Crystal, System, Functional, Remark, Result
reaction Co(cyclo[C(CHCH3)CHCHCHCH])(EtCp)* → Co(EtCp)* + cyclo[C(CHCH3)CHCHCHCH]* on Si-terminated CoSi2(111), -, rev-vdW-DF2, the saddle is mainly another motion than the bond's breaking, "breaking Co-C bond distance at the TS 2.02 angstrom; ν‡ (magnitude of the imaginary frequency, fixed slab) 53 cm⁻¹; net Bader charge of the adsorbate at the transition state -0.66 e; zero-point energy correction to the forward activation energy -0.14 eV"
surface reaction Co(CH2CHCH2)(CO)(ads) → Co(CO)(ads) + CH2CHCH2(ads) on Co/Si-terminated CoSi(100) with preadsorbed Si at a coverage of 12.8 nm⁻², 1.17 nm² cell, rev-vdW-DF2, "the surface itself rearranges; the layer rearranges into a higher form than its reference, and a lower one may exist", "breaking Co-C bond distance at the TS 3.06 angstrom; ν‡ (magnitude of the imaginary frequency, fixed slab) 50 cm⁻¹; net Bader charge of the adsorbate at the transition state -1.12 e; zero-point energy correction to the forward activation energy -0.03 eV"
Co(cyclo-CCHCHCHCH)* → Co* + cyclo-CCHCHCHCH* on Co(0001), -, rev-vdW-DF2, the saddle has no imaginary mode on a rigid slab, breaking Co-C bond distance at the TS 3.24 angstrom; net Bader charge of the adsorbate at the transition state -0.61 e; zero-point energy correction to the forward activation energy -0.03 eV
reaction Co(tmeda)(C2H4)Cl* → Co(tmeda)Cl* + C2H4* on Al/Co-terminated CoAl(110), tmeda: tetramethylethylenediamine, rev-vdW-DF2, -, "breaking Co-C bond distance at the TS 2.75 angstrom; ν‡ (magnitude of the imaginary frequency, fixed slab) 84 cm⁻¹; net Bader charge of the adsorbate at the transition state -1.05 e; zero-point energy correction to the forward activation energy -0.02 eV"